LDA predicts that an atomically thin sheet of carbon (R-3m) (3 layers) has a cleavage energy of 0.16 J/m2.
r2SCAN+D3(BJ) gives an atomically thin sheet of ordered GaTe0.5Se0.5 (P6_3mc) (1 layer) a cleavage energy of 0.26 J/m2.